DFT results

substitutional titanium (Ti_In) with additional hydrogen near the a-HfO₂/a-In₃GaZn₂O₈ heterointerface (at a depth of 3.1 Å in amorphous In₃GaZn₂O₈ from interface 1) was studied in r²SCAN (remark: one site in one model; not checked against measurements), where its binding energy with respect to atomic H (positive = exothermic binding) at E_F = E_V of amorphous In₃GaZn₂O₈ equals 4.00 eV, its energy released on binding a free H atom, with the Fermi level at mid-gap of amorphous In₃GaZn₂O₈ equals 3.41 eV and its E_bind of H (isolated-atom reference, positive = stable against loss of the atom), E_F at the amorphous In₃GaZn₂O₈ CBM equals 2.82 eV. the gas-phase reaction SiBr2I2 → SiBr2 + I2 was studied in rev-vdW-DF2//PBE0-D3(BJ) (remark: the same calculation in ωB97M-V missed its lab check on main-group barriers), where its transition-state enthalpy relative to reactants at 298 K, one step equals 250.3 kJ mol⁻¹.